Simulation summary

crystal & symmetry & case & functional & remark & result \\
\hline
InMe3 adsorbed on diamond(111), with one H on each top C atom & - & associative (non-dissociative) adsorption at 1.14 nm⁻² & ωB97M-V//r2SCAN+rVV10 & not checked against measurements & adsorption energy (negative if bound) -0.59 eV \\
amorphous InGaZnO4 with 6.9 OH per nm² & - & band of the skeletal bend at C bonded to three C and N (mixed with the skeletal bend at SiH2 bonded to N and O; the 3rd highest in wavenumber of 3 such; one mode per cell) at the reacting site before the step O-SiH2(NHtBu)* + H2O → O-SiH2(OH)* + tBuNH2 (earlier: SiH2(NHtBu)2 binds at O-H and loses NHtBu as tBuNH2), 1.2 nm² cell & rev-vdW-DF2 & such values missed their lab check in r2SCAN+rVV10; one small patch, and a learned potential made the glass & harmonic wavenumber 327 cm-1 \\
O_i near the a-HfO2/a-InGaZn4O7 interface & - & 0.5 Å into the amorphous InGaZn4O7 from interface 1, bonded to 1 Ga + 1 In + 2 Zn at charge 0, bonded to 1 Ga + 1 In + 2 Zn at charge -2, Fermi level at the VBM of amorphous InGaZn4O7, against O2 molecules & r2SCAN & one site in one model; includes a wider rearrangement of the stack; the defect moves or rebonds away from this site; not checked against measurements & formation energy (charge 0) 0.33 eV; formation energy (charge -1) 1.33 eV; formation energy (charge -2) 2.21 eV \\
gaseous Ni(CO)2 & - & name: dicarbonylnickel & B2GP-PLYP-D3(BJ)//ωB97X-D3(BJ) & this method's mean absolute error is over its lab check's limit; the double hybrid and the other functionals disagree; spin-contaminated & adiabatic electron affinity -1.30 eV \\
an N dangling bond (backed by three Ga) with added F near the interface of Si3N4 on the polar faces of Al0.25Ga0.75N & - & 1.0 Å into the Al0.25Ga0.75N from interface 2, the N face, (000-1), of Al0.25Ga0.75N against Si3N4 & TASK & one site in one model; a lower structure may be missing; the passivant doesn't stay bonded at the defect; the defect moves or rebonds away from this site; its depth differs with its charge; the same calculation in HSE06 missed its lab check & transition level above valence band of Al0.25Ga0.75N (-1/-2) 1.59 eV \\
single silver adatom on a bare RuAl(110) surface & - & - & r2SCAN+rVV10 & this method missed its lab check on barriers; the program warned about an electronic state; the slab's magnetism may be an artefact & hopping diffusion barrier in the easiest direction 0.224 eV \\
cadmium telluride CdTe & - & antimony atom occupying a cadmium lattice site, net magnetization 1 μB (q = +2), 0 μB (q = +1) & HISS & such barriers missed their lab check, and real ones can be far lower & classical capture barrier from the configuration-coordinate curves (electron capture at charge +2) 1.38 eV; Marcus capture barrier (electron capture at charge +2) 1.88 eV; classical capture barrier from the configuration-coordinate curves (hole capture at charge +1) 0.00 eV; Marcus capture barrier (hole capture at charge +1) 0.00 eV \\
luzonite Ga3AlAs4 & P-43m & C on Al's site, an ordered alloy & HSE06 & - & distance from the C atom to its nearest neighbour, As (charge +1) 2.10 Å; displacement of the C atom from the lattice site (charge +1) 0.02 Å; distance from the C atom to its nearest neighbour, As (charge 0) 2.14 Å; displacement of the C atom from the lattice site (charge 0) 0.01 Å; distance from the C atom to its nearest neighbour, As (charge -1) 1.98 Å; displacement of the C atom from the lattice site (charge -1) 1.05 Å \\
the transition state of the gas-phase reaction Hf(CH3O)(MeCp)2(CH3) + HOSiH2OSiH2OH → Hf(OSiH2OSiH2OH)(CH3O)(MeCp)2 + CH4 & - & singlet path; path: direct proton transfer from the second OH; second reactant: a molecular model of a pair of neighbouring silanols; surface modeled: silica & ωB97X-D3(BJ) & - & magnitude of the imaginary frequency 558 cm-1; Hf-O distance (additional bond between the two reactants) 2.25 Å; Hf-O Mayer bond order (additional bond between the two reactants) 0.43; Hf-H distance (additional bond between the two reactants) 2.23 Å; Hf-H Mayer bond order (additional bond between the two reactants) 0.16; total Hirshfeld charge on the first reactant's atoms 0.17 e \\
antipolar orthorhombic (Pbca) HfO2 with Mg on 3.12% of the cation sites and W on 3.12% of the cation sites & - & stress-free, one quasi-random Hf30MgWO64 cell & PBEsol & not checked against measurements & energy relative to the polar Pca21 phase -16.5 meV per formula unit \\
alpha-Al2O3 & R-3c & C on O's site next to Zn on Al's site, charge +2, spin 1/2, about C1 symmetry, nucleus: O with 4 Al at 1.83 to 1.98 Å, 2.53 Å from the atom with the most spin & HSE06 & - & net p spin on the atom (in its PAW sphere) 0.029 electrons \\
clean (100) facet of the cubic polymorph of TaN (distorted structure) & - & C atom (bonded to H and 2 C, and to Ta of the surface; one of 2 alike) of intact adsorbed thiophene, θ = 0.65 nm⁻² & PBEsol ΔSCF on r2SCAN+rVV10 geometries & not checked against measurements; the thin slab distorts; the surface is metastable, as it has a lower form; the slab is probably too thin, so it may be 0.4 eV off & core-level C 1s binding-energy shift (relative to C bonded to H and 2 C in gaseous thiophene, after adding the adsorbate-free surface's work function) -2.21 eV \\
Zr–O scission reaction between H3PO4 and a water-solvated zirconium silicate cluster (Zr(OSiH3)2(OH)-OSiH3) & - & plus 3 explicit H2O, etchant conc. 1 M, route beginning with attachment of the incoming group to the metal & ωB97M-V/C-PCM//B3LYP-D4 & this method missed its lab check; includes the metal's uptake of water; the metal may hold too few waters; forms with a further bridge, which can be much lower, were left out & Gibbs energy of the reactant complex relative to the separated reactants (25 °C) -60.3 kJ/mol; Gibbs energy of the first transition state relative to the separated reactants (Zr-O forms, 25 °C) -25.0 kJ/mol; Gibbs energy of the first intermediate relative to the separated reactants (with the bond whole and a new group other than water on the metal, 25 °C) -91.8 kJ/mol; Gibbs energy of the second intermediate relative to the separated reactants (with the bond whole and a new group other than water on the metal, 25 °C) -57.0 kJ/mol; Gibbs energy of the third transition state relative to the separated reactants (Zr-O breaks, 25 °C) -25.5 kJ/mol; Gibbs energy of the product complex relative to the separated reactants (25 °C) -51.4 kJ/mol \\
ordered Mg0.25Zn0.75Se & #215 & silicon at an interstitial site, atomically ordered alloy & r2SCAN with HSE06 band edges & a lower state may be missing; a charge may not be stable & lowest stable charge -1 e \\
Si & - & substitutional gold atom neighboring a substitutional antimony atom, lowest-energy configuration for each charge state & r2SCAN & the spin is unsure & lowest principal value of the elastic dipole (positive if it expands the crystal) (charge +1, Fermi level at the valence band top) 1.8 eV; middle principal value of the elastic dipole (positive if it expands the crystal) (charge +1, Fermi level at the valence band top) 9.1 eV; highest principal value of the elastic dipole (positive if it expands the crystal) (charge +1, Fermi level at the valence band top) 16.5 eV \\
gaseous pyridine & - & C atom (bonded to H and 2 C; the higher in binding energy of 2 such), isolated gas-phase molecule & all-electron r2SCAN ΔSCF on r2SCAN+rVV10 geometries & - & core-level C 1s binding-energy shift (relative to C bonded to 4 H in gaseous CH4) 0.16 eV \\
homogeneous gas-phase protolytic reaction between VOCl3 and H2O2 producing VO(OOH)Cl2 and HCl & - & - & ωB97X-D3(BJ) & - & reaction entropy at 298 K and 1 bar -10.7 J/(mol K); zero-point contribution to the reaction enthalpy -9.1 kJ/mol \\
the aqueous oxidation of the Ga-P bond of Ga(OH)2(H2O)-PH2 (a cluster model of GaP) by Br2 & - & 3 further explicit waters, etchant at 1 mol/L, multistep oxidation & r2SCAN-D4/SMD//B3LYP-D4 & this method missed its lab check; includes the metal's uptake of water; the metal may hold too few waters & Gibbs energy of the intermediate relative to the separated reactants (with the bond whole and no new group other than water on the metal after the oxidant has split, 25 °C) -171.7 kJ/mol \\
C-type Sc2O3 & - & aluminum atom occupying a scandium lattice site neighboring a nitrogen atom occupying an oxygen lattice site, lowest-energy configuration for each charge state & HSE06 & not checked against measurements & relaxation volume (charge +2, Fermi level at the valence band top) -0.3 Å³; relaxation volume (charge +2, Fermi level at the conduction band bottom) 2.3 Å³ \\
aluminum nitride AlN & - & germanium atom occupying an aluminum lattice site neighboring a silicon atom occupying an aluminum lattice site, charge -1, spin 1/2, about Cs symmetry, nucleus: N with 1 Si at 1.68 Å and 2 Al at 1.84 Å, 2.62 Å from the atom with the most spin & r2SCAN on HSE06 geometries & this charge is never the stable one; in a test radical the isotropic part was over 25% off the all-electron value & isotropic ¹⁴N hyperfine coupling a 34.5 MHz; axial ¹⁴N hyperfine coupling b (A∥ = a + 2b) 3.62 MHz \\
the gas-phase protolysis SiCl2(OH)2 + H2O → SiCl(OH)3 + HCl & - & - & ωB97X-D3(BJ) & - & reaction entropy at 298 K and 1 bar -8.6 J/(mol K); zero-point contribution to the reaction enthalpy -4.9 kJ/mol \\
complex of Sn(CH3)2Cl2 with Al(CH3)2Cl formed when Sn(CH3)Cl3 and Al(CH3)3 exchange ligands in the gas phase & - & multiplicity: singlet & ωB97X-D3(BJ) & - & entropy at 298 K and 1 bar relative to the separated reactants -163.2 J/(mol K); Cl-Al distance (additional bond between the two reactants) 2.38 Å; Cl-Al Mayer bond order (additional bond between the two reactants) 0.50; total Hirshfeld charge on the first reactant's atoms 0.00 e \\
reaction MoF5(g) + 27/4 SiH2I2(g) → MoSi2(s) + 1/4 SiF4(g) + 4 SiFI3(g) + 1/2 SiHI3(g) + 13/2 H2(g) & - & - & ωB97M(2) with measured sublimation enthalpies and rev-vdW-DF2's formation energy of the solid & the same calculation in ωB97M-V missed its lab check & reaction enthalpy at 298 K -8.30 eV \\
gaseous Ru(CH3C(O)CHC(CH2)O)(acac)2 & - & acac: acetylacetonate & ωB97X-D3(BJ) & - & dipole moment 1.13 D \\
*IrO(CH2CHCH2) → *Ir(CH2CHCH2) + *O over Ir(100) & - & - & harmonic transition-state theory on rev-vdW-DF2 & this method missed its lab check on barriers & log10 of the forward rate constant in s⁻¹ (200 °C) 5.1; log10 of the forward rate constant in s⁻¹ (300 °C) 6.5; log10 of the forward rate constant in s⁻¹ (400 °C) 7.5; log10 of the backward rate constant in s⁻¹ (300 °C, per site at unit coverages) 5.9 \\
vanadium silicide VSi2 & #180 & boron at an interstitial site, energetically preferred site, B with 4 Si and 4 V neighbors & r2SCAN & rough, from a coarse k-mesh & relaxation volume 7.1 Å³ \\
hydroxylated (-111)-oriented monoclinic HfO2 surface with 2.3 × 10¹⁴ terminal and 2.3 × 10¹⁴ bridging OH per cm² & - & band of the antisymmetric Hf-O stretch of O bonded to three Hf and Ru (the higher in wavenumber of 2 such; one mode per cell) at the reacting site after the step O-H* + RuCp2 → O-Ru(C5H5)* + CpH, simulation cell of 1.3 nm² & rev-vdW-DF2 & such values missed their lab check in r2SCAN+rVV10; the product may have lower forms; less sure, as it couples to atoms that were held & harmonic wavenumber 589 cm-1 \\
bare CoSi2(111), ending in a Si-Co-Si trilayer & - & surface Si atom (bonded to 3 Co and 3 Si, and to Cl of the adsorbate; level with the adsorbate-free surface's top heavy atom) beside intact adsorbed WCl5, coverage 0.91 per nm² & r2SCAN ΔSCF on r2SCAN+rVV10 geometries & its lab check passed, but had no case like this; may be in another magnetic state; at best metastable, as a reacted form is lower & core-level Si 2p3/2 binding energy (from the Fermi level, calibrated to one measured line) 99.40 eV; core-level Si 2p3/2 binding-energy shift (relative to the substrate's own line) 0.01 eV; initial-state part of the Si 2p3/2 shift (relative to the substrate's own line) 0.37 eV; final-state (screening) part of the Si 2p3/2 shift (relative to the substrate's own line) -0.36 eV \\
near-interfacial V_O defect with one N atom added, a-ZrO2 on a-SiO2 & - & 1.2 Å from interface 1 on the amorphous ZrO2 side & TASK & one site in one model; a metastable level in HSE06; the same calculation in HSE06 missed its lab check & transition level above valence band of amorphous ZrO2 (0/-1) 1.24 eV \\
beta-Si3N4 & - & carbon atom occupying a silicon lattice site neighboring a vacancy on the nitrogen sublattice, N site, CN = 3 (Si), d_avg = 1.73 Å, M = 0 μB (q = +1), 1 μB (q = 0) & HISS & other motions may carry the capture; such barriers missed their lab check, and real ones can be far lower & Marcus capture barrier (electron capture at charge +1) 0.89 eV \\
InP & F-43m & Si on P's site at the P core of the Lomer edge dislocation, Burgers vector 1/2⟨110⟩, line along ⟨110⟩, glide plane (001), core structure: 5/7 ring, one defect per 16.7 Å of line & HSE06 on r2SCAN geometries & the same calculation in r2SCAN missed its lab check in Si; includes the potential of a charged line, which depends on the cell; the crystal between the cell's cores is strongly sheared & binding energy to the dislocation (positive if they attract, Fermi level 0.44 eV above the valence band) 0.89 eV; binding energy to the dislocation (positive if they attract, Fermi level 0.91 eV above the valence band) 0.89 eV \\
4H-SiC & - & zinc at an interstitial site, 4H stacking, 1 × 10²⁰ uncharged defects per cubic centimetre & HSE06 (partly with r2SCAN force constants) + T-matrix and Boltzmann transport & the same calculation in r2SCAN missed its lab check; from a small supercell, whose images affect the defect strongly & mean phonon-defect scattering rate from the force-constant change alone (2 THz) 0.10 ns⁻¹; mean phonon-defect scattering rate from the force-constant change alone (3 THz) 0.60 ns⁻¹; mean phonon-defect scattering rate from the force-constant change alone (4 THz) 2.3 ns⁻¹; mean phonon-defect scattering rate from the force-constant change alone (6 THz) 24 ns⁻¹; mean phonon-defect scattering rate from the force-constant change alone (8 THz) 140 ns⁻¹; mean phonon-defect scattering rate from the force-constant change alone (12 THz) 130 ns⁻¹ \\